r2SCAN-D4//ωB97X-D3(BJ) run on dissociative ionization of gas-phase InFCl2 by electron impact to give InCl2⁺ + F + 2e⁻ (remark: not checked against measurements) finished: thermochemical threshold E_th(0 K) = 12.65 eV